First-principles data

Q: What does LDA give for a neutral O interstitial in V3Pd2 (I4/mmm) (25-atom cell)?
A: The density of states within about 0.4 eV of the Fermi level is 0.860 states/eV per atom.

Task: estimate the GGA-PBEsol result for a neutral C interstitial defect in ScMnGe (P31m, trigonal) (27-atom supercell).
Answer: density of states within about 0.4 eV of the Fermi level 0.637 states/eV per atom, spin polarisation near the Fermi level -24.98 %, net spin moment of the cell 16.63 μB and largest spin moment on one atom 2.403 μB

Task: estimate the HISS result for a neutral Ru vacancy in ZrRuPdGa (I-4m2) (32-atom cell).
Answer: density of states within about 0.4 eV of the Fermi level 0.285 states/eV per atom

Q: What does MS-B86bl give for LaRu2GeN (Cmcm, orthorhombic)?
A: The density of states within about 0.4 eV of the Fermi level is 0.509 states/eV per atom.

Task: estimate the N12 result for Ta2NbMo3 (P4/mmm, tetragonal).
Answer: density of states within about 0.4 eV of the Fermi level 0.764 states/eV per atom

Q: What does r2SCAN+SOC give for YPd4Al3 (R-3m, rhombohedral)?
A: The density of states within about 0.4 eV of the Fermi level is 0.384 states/eV per atom.

Task: estimate the HISS result for Nb3VMo2Si4 (Amm2, orthorhombic).
Answer: density of states within about 0.4 eV of the Fermi level 0.393 states/eV per atom and energy of mixing from Nb2MoSi2 and V2MoSi2 in the P4/mbm structure 16.36 meV/atom

Task: estimate the r²SCAN result for Fe-site Cu in Fe2Co3Pt3 (Pmmm, orthorhombic) (1 of 8 replaced) (remark: doubtful).
Answer: density of states within about 0.4 eV of the Fermi level 0.654 states/eV per atom and net spin moment of the cell 49.93 μB

Q: What does GGA-PBEsol give for a neutral vacancy on the Ti sublattice (site 1 of 2) in Al4Ti3C6 (R-3m, rhombohedral) (52-atom supercell)?
A: The density of states within about 0.4 eV of the Fermi level is 0.250 states/eV per atom.

Q: What does optB86b-vdW give for ScNbCo4 (F-43m, cubic)?
A: The density of states within about 0.4 eV of the Fermi level is 1.295 states/eV per atom.

Task: estimate the GGA-PBEsol result for Sr-site Na in Ba3Sr2In4 (P-3m1, trigonal) (1 of 8 replaced).
Answer: density of states within about 0.4 eV of the Fermi level 0.744 states/eV per atom

Q: What does HSEsol give for Ta6V7 (R-3m, rhombohedral)?
A: The density of states within about 0.4 eV of the Fermi level is 0.713 states/eV per atom.

Q: What does r²SCAN give for V substituting for Mn in TaMn4Rh (F-43m) (1 in 16) (remark: doubtful: the average over energy may be far from the value at the Fermi level itself, and can even change the other way)?
A: The density of states within about 0.4 eV of the Fermi level is 1.095 states/eV per atom.

Task: estimate the r2SCAN+SOC result for vanadium-site Ca in CsCl-type VRu (1 of 16 replaced).
Answer: density of states within about 0.4 eV of the Fermi level 1.308 states/eV per atom

Q: What does r2SCAN+SOC give for Ta4WTe10 (Cm, monoclinic)?
A: The density of states within about 0.4 eV of the Fermi level is 0.550 states/eV per atom.

Q: What does r2SCAN-L give for Sn-site Pb (site 2 of 3) in Ca2AgZn3Sn4 (C222, orthorhombic) (1 of 12 replaced)?
A: The density of states within about 0.4 eV of the Fermi level is 0.252 states/eV per atom.